DFT results

Formula, Space group, Functional, Remark, "Orientationally averaged electronic relative permittivity ε_r,∞", Direction-averaged n(0)
Al3GaGeO8, Cm, PBEsol, -, 3.424, 1.851
NaRbZnS2, P3m1, PBEsol, doubtful, 4.575, 2.139